DFT results

Task: estimate the rev-vdW-DF2//r2SCAN+rVV10 result for SiHMe3 adsorbed on bare amorphous InGaZnO4 (coverage 0.86 per nm², reacted: split into SiC3H9 (on O) and H (on O), 1 Si-H bond opened) (remark: not checked against measurements; electrons probably enter the slab's conduction band, so it's sensitive to the cell and method; one small patch, and a learned potential made the glass; other products may be lower).
Answer: reactive adsorption energy E_ads vs. gas-phase adsorbate (more negative = stronger binding) -2.00 eV

Task: estimate the r²SCAN result for an O atom (of a hydroxyl; neighbours Zn at 2.01 Å (which has 4 O), In at 2.17 Å (5 O), In at 2.30 Å (6 O); H at 1.002 Å; 1.0 Å from the defect) at interstitial H (charge +1; as a hydroxyl; nearest metals Zn at 2.2 Å, Ga at 2.5 Å, In at 2.7 Å, In at 2.7 Å and In at 2.7 Å) in amorphous 5:1:3 indium-gallium-zinc oxide (remark: such values missed their lab check; a learned potential made the glass; the structure isn't a minimum in HSE06).
Answer: C_Q(¹⁷O) -3.89 MHz and EFG asymmetry parameter η 0.77

Q: What does r2SCAN+rVV10 give for the reaction 1/2 O2(g) → O(surface) on initially bare Ru(10-10), after adsorbing 4.4 O per nm² (0.92 nm² cell) (remark: this method missed its lab check; r2SCAN+rVV10's magnetism here may be an artefact)?
A: The mean reaction energy between zero coverage and this coverage is -2.98 eV and the average reaction energy from 2.2 per nm² to this coverage is -3.03 eV.

Q: What does r2SCAN+rVV10 give for the reaction O-H* + (O)2Al(OiPr)* → (O)3Al* + iPrOH (later ligand exchange; following O-H* + AlMe2(OiPr) → O-AlMe(OiPr)* + CH4 and then O-H* + O-AlMe(OiPr)* → (O)2Al(OiPr)* + CH4; the grafted Al is bonded to two O, one OH and one Si of the surface) on OH-covered a-SiO₂ with 4.1 OH nm⁻² (1.45 nm² cell) (remark: this method missed its lab check on barriers; one patch of a glass that a learned potential made)?
A: The activation barrier is 0.45 eV, the activation energy of the reverse reaction starting from the adsorbed products is 0.28 eV and the overall reaction barrier, maximum energy rise from any state to a subsequent state, including product desorption is 2.49 eV.

Q: What does ωB97M-V//PBE0-D3(BJ) give for the gas-phase reaction Ni(CO)3(SMe2) → Ni(CO)3 + Me2S (remark: this method missed its lab check)?
A: The DH_298 (bond dissociation enthalpy) is 71.2 kJ mol⁻¹, the reaction Gibbs energy, Δ_rG, at T = 298 K and p = 1 bar is 25 kJ mol⁻¹, the reaction Gibbs energy, Δ_rG, at T = 500 K and p = 1 bar is -9 kJ mol⁻¹ and the reaction Gibbs energy, Δ_rG, at T = 700 K and p = 1 bar is -42 kJ mol⁻¹.

Q: What does r2SCAN+rVV10 give for trimethylamine adsorbed on Cu(111) (clean surface) (0.88 nm² cell)?
A: The change in the cell's dipole moment on adsorption (positive if its positive end points outward) is 0.59 e Å, the ΔWF upon adsorption is -1.20 eV, the shift in the adsorption energy due to zero-point vibrations is 0.04 eV and the adsorption entropy from harmonic vibrational frequencies at 250 °C and 1 bar is -159 J/(mol K).

Q: What does GGA-PBEsol give for the Σ25 (430)[001] symmetric tilt grain boundary in fluorite CoSi2 (remark: not checked against measurements; may include another fault beside the boundary; a lower structure may exist; may depend on the cell's size)?
A: The grain-boundary energy, γ_GB is 0.893 J/m^2.

Task: estimate the r2SCAN-D4/SMD//B3LYP-D4 result for neutral aqueous hydrolysis of Si(NH₂)₃–N(CH₃)SiH₃ (a cluster mimicking SiCN) at the Si–N bond (3 further explicit waters, in pure water, associative path) (remark: this method missed its lab check; the change with temperature is unreliable; probably overstates the barrier, as another protonated group would leave first; ωB97M-V's Si-N barriers are far below those from measured etch rates).
Answer: log10 of the per-bond transition state theory rate in s⁻¹ at 80 °C in pure H2O -1.5 and log10 of the per-bond transition state theory rate in s⁻¹ at 160 °C in pure H2O 0.8